Simulation summary

Calculations on Zn substituting for Fe in Ta4FeP (P4/mcc) (1 in 4) with r2SCAN+rVV10 yield a mean density of states in a window of roughly ±0.4 eV centred on EF of 0.732 states/eV per atom. Calculations on a neutral Al vacancy in La3FeAl3Si2 (P31m) (27-atom cell) with r2SCAN+rVV10 yield a mean density of states in a window of roughly ±0.4 eV centred on EF of 0.460 states/eV per atom, a near-EF spin polarization of -5.52 %, a net μ_spin per cell of 6.38 μ_B and a maximum spin magnetic moment on a single atom of 2.558 μ_B. With DFT-PBEsol, we obtain for La2Mo2O7 (I41/amd, No. 141) a mean density of states in a window of roughly ±0.4 eV centred on EF of 0.310 states/eV per atom, a near-EF spin polarization of 80.54 % and a maximum spin magnetic moment on a single atom of 1.261 μ_B. Calculations on Ti5Ru2C3 (R-3m, No. 166) with r2SCAN+SOC yield a mean density of states in a window of roughly ±0.4 eV centred on EF of 0.527 states/eV per atom. Calculations on V_Zn^0 in Sr2ZnIn2 (C2/m, No. 12) (supercell size: 30 atoms) with DFT-PBEsol yield a mean density of states in a window of roughly ±0.4 eV centred on EF of 0.707 states/eV per atom. With DFT-r2SCAN, we obtain for V_Sb^0 in PdCu4Sb (F-43m, No. 216) (supercell size: 24 atoms) a mean density of states in a window of roughly ±0.4 eV centred on EF of 0.387 states/eV per atom. Calculations on ordered La4As2.5P0.5 (I-4, No. 82) with DFT-PBEsol yield a mean density of states in a window of roughly ±0.4 eV centred on EF of 0.822 states/eV per atom. With r2SCAN+rVV10+SOC, we obtain for Zr3Co2In3 (P31m, No. 157) a mean density of states in a window of roughly ±0.4 eV centred on EF of 0.554 states/eV per atom.